1. low-density a-InGaZnO₄ model with ρ = 4.75 g·cm⁻³, O atom (bonded to 1 In, 1 Ga and 1 Zn; 3.05 Å from the defect) at interstitial H (charge -1; as H on metal; nearest metals Zn at 1.6 Å, In at 2.5 Å, Zn at 2.7 Å, Zn at 3.0 Å and In at 3.1 Å): HSE06 on r²SCAN geometries (remark: such values missed their lab check; a learned potential made the glass; usually not the lowest form at this charge; includes a lasting rearrangement of the glass) oxygen-17 quadrupolar coupling C_Q 4.57 MHz